Computed values

compound; system; method; remark; result
B32 NaTl; r2SCAN-relaxed structure; LAK + Boltzmann transport with a constant mean free path; "the same calculation in r2SCAN missed its lab check; the lattice has imaginary phonons at 295 K in one or more functionals"; "Hall carrier density at 295 K from the absolute value of the average Hall coefficient 0.799 ×10²² cm⁻³; Hall mobility per nm of mean free path at 295 K 3.00 cm²/(V s)"
α-quartz SiO₂; Na–Zr complex (Naᵢ–Zr_Si), charge +1, atom: Zr with 4 O at 1.92 to 1.98 Å, part of the defect; PBEsol ΔSCF on r2SCAN geometries; such values missed their lab check, which had only other elements; Zr 3d core-level binding energy shift relative to substitutional Zr on the Si site in charge state 0 1.10 eV